{"compound": "Lu2InSe", "space_group": "R-3m", "method": "DFT-PBEsol", "elastic constant C13 [GPa]": 63.69, "elastic constant C33 [GPa]": 109.7, "elastic constant C44 [GPa]": 60.67, "Drude plasma energy (mean over directions) [eV]": 4.046, "Drude plasma energy (in the basal plane) [eV]": 4.187, "Drude plasma energy (along c) [eV]": 3.747}
{"compound": "ordered Rb0.5K0.5LiSe", "space_group": "P4mm", "method": "DFT-PBEsol", "elastic constant C13 [GPa]": 16.54, "elastic constant C33 [GPa]": 35.01, "elastic constant C44 [GPa]": 11.98, "Poisson's ratio (Hill average)": 0.249, "longitudinal speed of sound in a polycrystal [km/s]": 3.664, "transverse speed of sound in a polycrystal [km/s]": 2.118}
{"compound": "ZrIr2Cu", "space_group": "P4/mmm", "method": "DFT-PBEsol", "elastic constant C13 [GPa]": 194.9, "elastic constant C33 [GPa]": 342.0, "elastic constant C44 [GPa]": 125.5, "Drude plasma energy (mean over directions) [eV]": 4.660, "Drude plasma energy (in the basal plane) [eV]": 5.127, "Drude plasma energy (along c) [eV]": 3.550}
{"compound": "CuGa3P2Se2", "space_group": "P-4m2", "method": "DFT-PBEsol", "elastic constant C13 [GPa]": 60.16, "elastic constant C33 [GPa]": 113.5, "elastic constant C44 [GPa]": 50.75, "Poisson's ratio (Hill average)": 0.282, "longitudinal speed of sound in a polycrystal [km/s]": 5.154, "transverse speed of sound in a polycrystal [km/s]": 2.838}
{"compound": "IrPt", "space_group": "R-3m", "method": "DFT-PBEsol", "elastic constant C13 [GPa]": 219.8, "elastic constant C33 [GPa]": 593.8, "elastic constant C44 [GPa]": 157.5, "Poisson's ratio (Hill average)": 0.312, "longitudinal speed of sound in a polycrystal [km/s]": 4.915, "transverse speed of sound in a polycrystal [km/s]": 2.570}
{"compound": "LiAgIn2Te4", "space_group": "I-4", "method": "DFT-PBEsol", "elastic constant C13 [GPa]": 28.59, "elastic constant C33 [GPa]": 44.90, "elastic constant C44 [GPa]": 16.55, "Poisson's ratio (Hill average)": 0.338, "longitudinal speed of sound in a polycrystal [km/s]": 3.021, "transverse speed of sound in a polycrystal [km/s]": 1.496}
{"compound": "FeNi5", "space_group": "P-62m", "method": "DFT-PBEsol", "elastic constant C13 [GPa]": 133.4, "elastic constant C33 [GPa]": 413.6, "elastic constant C44 [GPa]": 77.38, "largest spin moment on one atom [μB]": 2.743, "Poisson's ratio (Hill average)": 0.315, "longitudinal speed of sound in a polycrystal [km/s]": 6.195}
{"compound": "MgP2O6", "space_group": "P-31m", "method": "DFT-PBEsol", "elastic constant C13 [GPa]": 52.89, "elastic constant C33 [GPa]": 230.4, "elastic constant C44 [GPa]": 68.92, "Poisson's ratio (Hill average)": 0.235, "longitudinal speed of sound in a polycrystal [km/s]": 9.207, "transverse speed of sound in a polycrystal [km/s]": 5.422}
{"compound": "BaNiAs", "space_group": "P-6m2", "method": "DFT-HSE06", "elastic constant C13 [GPa]": 30.56, "elastic constant C33 [GPa]": 116.6, "elastic constant C44 [GPa]": 29.07, "Poisson's ratio (Hill average)": 0.323, "longitudinal speed of sound in a polycrystal [km/s]": 3.996, "transverse speed of sound in a polycrystal [km/s]": 2.043}
{"compound": "EuLa2Ga3", "space_group": "P4/mmm", "method": "DFT-HSE06", "elastic constant C13 [GPa]": 33.75, "elastic constant C33 [GPa]": 70.62, "elastic constant C44 [GPa]": 39.19, "largest spin moment on one atom [μB]": 7.030, "Poisson's ratio (Hill average)": 0.235, "longitudinal speed of sound in a polycrystal [km/s]": 3.631}
{"compound": "Sc3Bi2AgSe8", "space_group": "R3m", "method": "DFT-PBEsol", "elastic constant C13 [GPa]": 46.79, "elastic constant C33 [GPa]": 88.85, "elastic constant C44 [GPa]": 7.58, "Poisson's ratio (Hill average)": 0.401, "longitudinal speed of sound in a polycrystal [km/s]": 3.530, "transverse speed of sound in a polycrystal [km/s]": 1.435}
{"compound": "MgIn2Te4", "space_group": "P-42m", "method": "BLYP", "elastic constant C13 [GPa]": 13.89, "elastic constant C33 [GPa]": 28.71, "elastic constant C44 [GPa]": 14.83, "Poisson's ratio (Hill average)": 0.254, "longitudinal speed of sound in a polycrystal [km/s]": 2.812, "transverse speed of sound in a polycrystal [km/s]": 1.616}